Calculated properties

| crystal | symmetry | theory | result |
|---|---|---|---|
| orthorhombic iridium monoboride | Cmcm | r2SCAN | reflectance (450 nm) 48 %; reflectance (550 nm) 48 %; reflectance (633 nm) 47 %; reflectance (650 nm) 47 % |
| monoclinic Mg2MnSc2S6 | C2/m | r2SCAN | calculated band gap 1.34 eV |
| trigonal WMo2Te2S4 | P3m1 | r2SCAN+rVV10 | states at Fermi level with spin-orbit coupling 0.07 per eV per atom |
| monoclinic BaAg(SeO3)2 | C2/c | r2SCAN | nearest neighbours (Se–O) 1.67 Å; nearest neighbours (Ag–O) 2.13 Å; nearest neighbours (Ba–O) 2.74 Å |
| C3H12Ga2N2Se7 | P21 | r2SCAN+rVV10 | electrons per atom (filled shells, N 2p) 3.8; band centre from the valence band top (filled shells, N 2p) -8.98 eV; electrons per atom (filled shells, H 1s) 0.6; band centre from the valence band top (filled shells, H 1s) -7.19 eV; electrons per atom (filled shells, Ga 4s) 1.0; band centre from the valence band top (filled shells, Ga 4s) -7.02 eV |
| K4PbF6 | R-3c | r2SCAN shifted to the HSE06 gap | refractive index at 589 nm (across c) 1.53; refractive index at 589 nm (along c) 1.54 |
| tetragonal Mg6NiMnO8 | P4/mmm | r2SCAN+U | electron density of states mass 4.5 m_e; effective density of conduction states at 300 K 2.4e+20 per cm³; distance to the next conduction band of its spin 0.28 eV; hole mass 2.7 m_e; hole density of states mass 6.1 m_e; effective density of valence states at 300 K 3.8e+20 per cm³ |
| rhombohedral K2InVI6 | R3 | r2SCAN+U+rVV10 | band centre from the valence band top (filled shells, V 3d) -1.37 eV; electrons per atom (filled shells, I 5p) 5.5; band centre from the valence band top (filled shells, I 5p) -2.48 eV |
| monoclinic TiNi4Ga | C2/m | r2SCAN | mean Bader charge (Ti) 1.42 e; mean Bader charge (Ni) -0.39 e; mean Bader charge (Ga) 0.14 e |
| cubic NbCo4Ga | F-43m | r2SCAN | mean spins with what they induce (Co) 1.5 μB |
| tetragonal Mg2IrH5 | I4mm | r2SCAN shifted to the HSE06 gap | refractive index at 589 nm (across c) 2.42; refractive index at 589 nm (along c) 2.75 |
| orthorhombic Rb2LiSrBr5 | Cmc21 | r2SCAN+rVV10 shifted to the HSE06 gap | refractive index at 589 nm (along a) 1.72; refractive index at 589 nm (along b) 1.72; refractive index at 589 nm (along c) 1.71 |
| Sr2Ru2GeN | Immm | r2SCAN | resistivity times mean free path along worst axis 605 ×10⁻¹⁶ Ω m² |
| Eu3InP3 | Pnma | r2SCAN+rVV10 | net moment 3.00 μB/atom |
| triclinic C24H16Cl2CuN2O4 | P-1 | r2SCAN+rVV10 | quadrupole coupling size (Cu) 24.9 MHz; highest NQR line (Cu) 12.5 MHz; field gradient Vzz (Cl) 34.1 ×10²¹ V/m²; field gradient's asymmetry (Cl) 0.12; quadrupole coupling size (Cl) 67.3 MHz; highest NQR line (Cl) 33.7 MHz |
| tetragonal Sr2Pt4ZnIn3 | P-4m2 | r2SCAN | field gradient Vzz (Sr) 0.56 ×10²¹ V/m²; field gradient's asymmetry (Sr) 0.84; quadrupole coupling size (Sr) 4.15 MHz; highest NQR line (Sr) 0.650 MHz; field gradient Vzz (Zn) 3.75 ×10²¹ V/m²; field gradient's asymmetry (Zn) 0.00 |